Calculated properties

Within PET-OMat-S+D3(BJ) (machine-learned potential), Ga2Al4AsPSb4 in P3m1 is found to have a formation energy of -0.2 eV per atom. As measured, GaAs (F-43m) has a formation enthalpy of -17.7 kcal/mol (298 K). Within optB88-vdW, gallium(III) arsenide (GaAs) (remark: doubtful: it includes the strain energy of another functional's geometry) is found to have a formation energy of -0.3 eV per atom. ordered Hf0.25Zr0.75O2 in C2/m was studied in rSCAN (remark: doubtful: it includes the strain energy of another functional's geometry), where its formation energy equals -3.8 eV per atom. Within PBE, KIn3 intermetallic in Fm-3m (remark: doubtful: it includes the strain energy of another functional's geometry) is found to have a formation energy of 0.0 eV per atom.